First-principles data

tetragonal Ag₅Al₂ in I4/mmm (at 2.5 GPa) was studied in optB88-vdW, where its density of electronic states g(E) within roughly 0.2 eV on either side of the Fermi level equals 0.234 states/eV per atom.
Within HSE06, Hf3NbCN3 in Amm2 (-1.5% biaxial strain in the (001) plane) is found to have a density of electronic states g(E) within roughly 0.2 eV on either side of the Fermi level of 0.240 states/eV per atom, an E_strained − E_unstrained of 11.66 meV per atom and an average in-plane normal stress (+ tensile, − compressive) of -11.28 GPa.
Within LDA, monoclinic AgCu₃ in C2/m is found to have a density of electronic states g(E) within roughly 0.2 eV on either side of the Fermi level of 0.296 states/eV per atom and an average vF of 10.14 10⁵ m/s.
Within r2SCAN, tetragonal Y₂CoPdC in P4/mmm (+1% isotropic strain within the (001) plane) is found to have a density of electronic states g(E) within roughly 0.2 eV on either side of the Fermi level of 0.447 states/eV per atom, an E_strained − E_unstrained of 2.852 meV per atom and an average in-plane normal stress (+ tensile, − compressive) of 2.624 GPa.
tetragonal MnCo₂Ni in I4̄m2 was studied in r2SCAN, where its density of electronic states g(E) within roughly 0.2 eV on either side of the Fermi level equals 0.783 states/eV per atom, its average vF equals 3.138 10⁵ m/s, its spin polarisation near the Fermi level equals -61.50 % and its largest local magnetic moment (spin contribution) equals 3.525 Bohr magnetons.
Within LDA, HfTiNbGa in P4mm (on the lattice of HfTiNbSn) is found to have a density of electronic states g(E) within roughly 0.2 eV on either side of the Fermi level of 1.140 states/eV per atom and an average vF of 3.023 10⁵ m/s.
hexagonal ZrCuGa in P6₃/mmc was studied in HISS+SOC, where its density of electronic states g(E) within roughly 0.2 eV on either side of the Fermi level equals 0.518 states/eV per atom.
monoclinic Mn₅Fe in Cm (+0.8% isotropic strain within the (100) plane) was studied in PBEsol, where its density of electronic states g(E) within roughly 0.2 eV on either side of the Fermi level equals 1.222 states/eV per atom, its E_strained − E_unstrained equals 2.331 meV per atom and its average in-plane normal stress (+ tensile, − compressive) equals 4.369 GPa.
Within PBEsol, orthorhombic ScWNi in Imma is found to have a density of electronic states g(E) within roughly 0.2 eV on either side of the Fermi level of 1.332 states/eV per atom, a spin polarisation near the Fermi level of 1.57 % and a largest local magnetic moment (spin contribution) of 0.057 Bohr magnetons.
Within HISS, Ca2MgPt4Ge3 in P-4m2 is found to have a density of electronic states g(E) within roughly 0.2 eV on either side of the Fermi level of 0.434 states/eV per atom.
body-centered tetragonal In (+3% strain along [001], no Poisson relaxation) was studied in PBEsol+D3, where its density of electronic states g(E) within roughly 0.2 eV on either side of the Fermi level equals 0.406 states/eV per atom and its average vF equals 16.06 10⁵ m/s.
Within rVV10, monoclinic TiVS₃Se in Pm is found to have a density of electronic states g(E) within roughly 0.2 eV on either side of the Fermi level of 0.503 states/eV per atom, a spin polarisation near the Fermi level of 67.96 %, a Voigt–Reuss–Hill shear modulus of 25.50 GPa, a Hill Young's modulus EH of 63.35 GPa, a largest local magnetic moment (spin contribution) of 0.973 Bohr magnetons and a Poisson's ratio (Hill) of 0.242.
Au3Zn in Immm (on the lattice of Au3Al) was studied in r2SCAN, where its density of electronic states g(E) within roughly 0.2 eV on either side of the Fermi level equals 0.243 states/eV per atom and its average vF equals 11.57 10⁵ m/s.
tetragonal Ta₂Ru₄NiPt in P4/mmm was studied in r2SCAN, where its density of electronic states g(E) within roughly 0.2 eV on either side of the Fermi level equals 0.782 states/eV per atom.
rhombohedral Co₃CuAl₃ in R3m was studied in GAM, where its density of electronic states g(E) within roughly 0.2 eV on either side of the Fermi level equals 0.692 states/eV per atom, its spin polarisation near the Fermi level equals -54.59 % and its largest local magnetic moment (spin contribution) equals 1.894 Bohr magnetons.
orthorhombic Cr₂WCo₅ in Cmmm was studied in AM05, where its density of electronic states g(E) within roughly 0.2 eV on either side of the Fermi level equals 1.245 states/eV per atom and its largest local magnetic moment (spin contribution) equals 0.001 Bohr magnetons.
Within OFR2, TaCo2 in Fd-3m (spins alternating (001) planes) is found to have a density of electronic states g(E) within roughly 0.2 eV on either side of the Fermi level of 1.536 states/eV per atom, a largest local magnetic moment (spin contribution) of 0.000 Bohr magnetons and a ΔE vs. the FM-initialized calculation of 6.28 meV per Co atom.
orthorhombic FeCoPtNi in Pmmm ([010] axis strained uniaxially by +1.5%) was studied in WC, where its density of electronic states g(E) within roughly 0.2 eV on either side of the Fermi level equals 0.741 states/eV per atom, its average vF equals 3.668 10⁵ m/s, its spin polarisation near the Fermi level equals -36.73 % and its largest local magnetic moment (spin contribution) equals 2.879 Bohr magnetons.
Within r2SCAN, tetragonal Zr₃NbFe₂ in P4/mmm (lattice parameters set to Ti₃NbFe₂ values) is found to have a density of electronic states g(E) within roughly 0.2 eV on either side of the Fermi level of 0.525 states/eV per atom, a Voigt–Reuss–Hill shear modulus of 76.44 GPa, a Hill Young's modulus EH of 210.3 GPa, an elastic stiffness coefficient c11 of 445.0 GPa, an elastic stiffness coefficient c12 of 202.6 GPa and an elastic stiffness coefficient c13 of 239.2 GPa.
MnCo7 in Fm-3m (at 9 GPa) was studied in LDA+SOC, where its density of electronic states g(E) within roughly 0.2 eV on either side of the Fermi level equals 1.954 states/eV per atom, its largest local magnetic moment (spin contribution) equals 1.381 Bohr magnetons and its largest absolute orbital contribution to an atom's magnetic moment equals 0.059 Bohr magnetons.
Within LDA, monoclinic Al₃Te₄ in C2/m (lattice parameters set to Sc₃Te₄ values) is found to have a density of electronic states g(E) within roughly 0.2 eV on either side of the Fermi level of 0.252 states/eV per atom.
Within r2SCAN, C54 TiGe2 in Fddd (+3% uniaxial strain along [010]) is found to have a density of electronic states g(E) within roughly 0.2 eV on either side of the Fermi level of 0.347 states/eV per atom, an E_strained − E_unstrained of 9.001 meV per atom and a uniaxial stress σ (positive in tension) of 6.056 GPa.
Within r2SCAN+rVV10, CuPbS3 in P21/m (on the lattice of CuGeS3) (remark: doubtful: a control may not isolate what it is meant to, or may not be quite as described) is found to have a density of electronic states g(E) within roughly 0.2 eV on either side of the Fermi level of 0.292 states/eV per atom.
Within HSE06, rhombohedral TiNi₄ in R3̄m (remark: doubtful: the cell isn't fully relaxed) is found to have a density of electronic states g(E) within roughly 0.2 eV on either side of the Fermi level of 0.469 states/eV per atom, a spin polarisation near the Fermi level of -6.65 % and a largest local magnetic moment (spin contribution) of 0.964 Bohr magnetons.